Calculated properties

| Crystal | Case | Functional | Remark | Surface stress along the 5.04 Å cell edge (tensile positive) [N/m] | Surface stress component perpendicular to the 5.04 Å axis (positive in tension) [N/m] | Magnitude of the surface shear stress along the 5.04 Å cell edge [N/m] |
|---|---|---|---|---|---|---|
| isolated slab with 5 metal-atom layers built from bulk antipolar Pbca HfO2 in the (210) orientation | indexed on a 10.0 × 5.2 × 5.0 Å cell, bare | r2SCAN+rVV10 | not checked against measurements | -1.87 | 3.89 | 0.00 |